| Formula | Symmetry | Theory | Remark | Mixing energy relative to Ni₇Cu₅ and Ni₇Li₅ in the Pmm2 structure [meV/atom] |
|---|---|---|---|---|
| Ni₇Li₄Cu | Pm | HSE | doubtful: it includes the strain energy of another functional's geometry | -14.78 |